{"formula": "NaO", "sg": "Immm", "case": "(100) surface, 12.5 Å film", "xc": "HSEsol", "ionization potential [eV]": 4.07}
{"formula": "orthorhombic NiO4U", "sg": "Imma", "case": "neutral missing Ni atom, 24-atom cell, μ_i = μ_i(pure element)", "xc": "DFT-r2SCAN", "defect formation enthalpy ΔH_f [eV]": 4.25}
{"formula": "tetragonal Ge4MnSe5", "sg": "I4", "case": "(110) surface, 12.3 Å thick", "xc": "DFT (LDA)", "electron affinity χ [eV]": 4.12}
{"formula": "cubic Fe3MnTe4", "sg": "P-43m", "xc": "DFT-PBEsol", "remark": "not the ground state", "density of states N(E) averaged over approximately E_F ± 0.4 eV [states/eV per atom]": 1.113, "electron spin polarization in an energy window around E_F [%]": -31.72, "largest single-site spin moment (m_max) [Bohr magnetons]": 2.128, "magnetocrystalline anisotropy K per atom (K > 0 for an easy axis) [meV/atom]": 0.000, "magnetocrystalline anisotropy constant K (K > 0 for an easy axis) [MJ/m³]": 0.000, "orbital moment of the most magnetic element [Bohr magnetons]": 0.041}
{"formula": "trigonal Ag2PdY3", "sg": "P-3m1", "case": "(11-20) surface, 7.5 Å thick", "xc": "HSEsol", "remark": "doubtful: it includes the strain energy of another functional's geometry", "surface energy [J m-2]": 1.15}
{"formula": "monoclinic CoRh", "sg": "P2/m", "case": "(001) surface, 18.9 Å thick", "xc": "DFT-PBEsol", "surface energy [J m-2]": 2.30}
{"formula": "trigonal Bi2La3Te", "sg": "P-3m1", "xc": "DFT-HSE06", "remark": "doubtful: it includes the strain energy of another functional's geometry", "heat of formation [eV/atom]": -1.50}
{"formula": "ThPo2Br2", "sg": "C2/m", "case": "(001) surface, 6.7 Å film", "xc": "DFT-HSE06", "remark": "doubtful: this k-mesh is coarse for a metal", "electron affinity χ [eV]": 3.99}